First-principles data

ordered NaBeAs0.5P0.5 (space group C2/m, #12) by PBEsol => harmonic mean of the directional hole effective masses 0.366 m_0, modulus of rigidity (Hill average) 37.75 GPa, VRH Young's modulus 90.40 GPa, frequency of the highest optical mode at Γ in the computed cell 641.7 cm^-1, E_mix (ref. NaBeP and NaBeAs, both P63/mmc) 2.618 meV per atom, Hill-averaged Poisson ratio 0.197
CaPd2Sn (space group R-3m, #166), uniaxial strain ∥ [1-100]: +1.5% by PBEsol (remark: without LO-TO splitting) => highest optical phonon frequency at Γ 230 cm^-1
La4Ni2Zn2BC (space group I4/mmm, #139) by MACE-MPA-0 (machine-learned potential) (remark: without LO-TO splitting) => highest optical phonon frequency at Γ 714 cm^-1
VCu2Al (space group Fm-3m, #225) by PBEsol => lowest ω_opt(Γ) (< 0 if imaginary) 151.8 cm^-1, reflectivity at 589 nm 41.21 %, refractive index at a wavelength of 193 nm 1.330, k at 193 nm 2.540